DFT results

With r2SCAN, we obtain for an O atom (bonded to 1 In and 2 Ga; to 2 In and 2 Ga without the defect; 3.88 Å from the defect) at an O vacancy (charge 0; the missing O was bonded to 1 In and 2 Ga; nearest metals In at 1.7 Å, Ga at 1.8 Å, Ga at 2.6 Å, Ga at 3.1 Å and In at 3.8 Å) in amorphous indium gallium zinc oxide with an atomic ratio of In:Ga:Zn = 3:2:1 (remark: such values missed their lab check; a learned potential made the glass) a ¹⁷O NMR quadrupolar coupling parameter C_Q of 3.97 MHz and an electric field gradient asymmetry parameter of 0.07.